Computed values

With r²SCAN, we obtain for the neutral point defect V_Al in AlRhY4 (space group F-43m) (Al-rich) (remark: ends as Rh on Al's site, 4.9 Å from a vacancy of Rh) a change of net moment of 0.0 μB.

With r²SCAN, we obtain for Y5Pt2Sb (space group I4/mcm) a field gradient Vzz (Pt) of 10.4 ×10²¹ V/m² and a field gradient's asymmetry (Pt) of 0.51.

Calculations on electrons in Ca2B2O5 (space group P2_12_12_1) with HSE06+SOC yield a highest power factor over relaxation time (300 K) of 3.1 ×10¹⁰ W/(m K² s), a highest power factor over relaxation time (600 K) of 8.6 ×10¹⁰ W/(m K² s) and a highest power factor over relaxation time (900 K) of 15 ×10¹⁰ W/(m K² s).

Calculations on MgCu2SiSe4 (space group I-42m) with GW (G0W0@r2SCAN) yield a calculated band gap of 2.14 eV.

With r²SCAN, we obtain for MnPd3Au2 (space group Cmmm) a quadrupole coupling size (Au) of 71.1 MHz and a highest NQR line (Au) of 37.2 MHz.

Calculations on Y3O4Br (space group Cmcm) with r²SCAN yield a hole polaron mass of 8.9 m_e.

With r2SCAN+rVV10, we obtain for SrAs2S4 (space group P1) a rms displacement at 298 K (Sr, a) of 0.120 Å, a rms displacement at 298 K (Sr, b) of 0.134 Å, a rms displacement at 298 K (Sr, c) of 0.131 Å, a rms displacement at 298 K (As, a) of 0.118 Å, a rms displacement at 298 K (As, b) of 0.119 Å and a rms displacement at 298 K (As, c) of 0.150 Å.

With r2SCAN+SOC, we obtain for Co2Fe5 (space group C2/m) an orbital moments (spins along [0.29 0 1], Co) of 0.077 μB and an orbital moments (spins along b, Co) of 0.075 μB.

Calculations on the point defect v_O in V2CaO6 (space group C2/m) (site 4i at 0.09 0 0.73) with HSE (remark: further charges may be stable) yield a transition level above valence band (+1/0) of 3.15 eV and a transition level below conduction band (+1/0) of 1.36 eV.

With r2SCAN+SOC, we obtain for electrons in BiCuOTe (space group P4/nmm) (remark: The undoped crystal's own electrons and holes change the coefficient by 10 μV/K or more up to 10²⁰ per cm³ at 300 K, up to 10²⁰ at 600 K and up to 10²¹ at 900 K, and the second set's often at heavier doping and lower temperature too. Those values, of which some even have their sign reversed, hang on the overlap, and on giving electrons and holes the same relaxation time. r2SCAN can close a real gap. HSE06 gives these bands a gap of 0.20 eV) a Seebeck coefficient at 300 K (doping 1e+18 per cm³) of 8 μV/K.

Calculations on the point defect Al_Ti in ordered Hf0.25Ti0.75O2 (space group P-1) (site 2i at 0.23 0.79 0.52, in the growth that favours it most) with r2SCAN with HSE06 band edges yield a formation energy with Fermi level in mid gap of 0.63 eV.

With r²SCAN, we obtain for amorphous Sb31Se69 a static dielectric constant of 18.365.

With r2SCAN with HSE06 band edges, we obtain for the point defect O_N in c-Zr3N4 (space group I-43d) (in equilibrium with the phases into which the crystal would decompose) (remark: further charges may be stable) a formation energy with Fermi level in mid gap of 0.39 eV.

Calculations on P3121 AlPO4(10-10) on P3121 GeO2(10-10) with r2SCAN+rVV10 yield a shortest distance across of 1.71 Å.

With r2SCAN+rVV10 with HSE06 band edges, we obtain for rhombohedral GeSb2Te4(0001) grown on orthorhombic SrV2O6(100) (remark: this method missed its lab check) a conduction offset (film less substrate) of -0.26 eV.

Calculations on holes in Sc2Pd2O7 (space group Fd-3m) with HSE06+SOC (remark: The holes are so heavy that they may hop rather than move in bands, which the calculation assumes) yield a Seebeck coefficient at 600 K (doping 1e+18 per cm³) of 912 μV/K, a Seebeck coefficient at 600 K (doping 1e+19 per cm³) of 714 μV/K, a Seebeck coefficient at 600 K (doping 1e+20 per cm³) of 516 μV/K and a Seebeck coefficient at 600 K (doping 1e+21 per cm³) of 318 μV/K.